DFT results

- hydroxylated monoclinic HfO2(-111), with 2.3 terminal OH and 2.3 bridging OH per nm², Cl atom (bonded to Ge, and to Hf of the surface) of intact adsorbed GeCl4, coverage 0.76 per nm²: HSE06 ΔSCF on r²SCAN+rVV10 geometries (remark: not checked against measurements; at best metastable, as a reacted form is lower) core-level Cl 2p3/2 binding-energy shift (relative to Cl bonded to Ge in gaseous GeCl4) -2.75 eV